Calculated properties

Task: estimate the r²SCAN molecular dynamics result for a recoiling As atom in AlAs (F-43m) (bonded to 4 Al, 144-atom cell at 0 K, kicked along [-0.2 -1 -0.57], 29° from pointing at a bonded neighbour, on a line that passes 1.2 Å from the Al atom 2.1 Å ahead, one trajectory after a recoil of 29.7 eV).
Answer: distance of the struck atom from its site (at 59.87 fs) 3.40 Å, distance of the struck atom from its site (at 88.84 fs) 4.03 Å, distance of the struck atom from its site (at 135.83 fs) 4.56 Å, distance of the struck atom from its site (at 201.09 fs) 5.25 Å, distance of the struck atom from its site (at 303.67 fs) 5.16 Å and distance of the struck atom from its site (at 452.09 fs) 4.82 Å